Computed values

crystal  space group  method  a [Å]  unit-cell parameter b [Å]  c lattice constant [Å]  mass per unit volume [g cm⁻³]  mean distance to the closest neighbouring atom [Å]  β (conventional cell) [degrees]
monoclinic CSi7  Pm, monoclinic  r²SCAN  6.034  3.622  6.333  2.503  2.136  90.40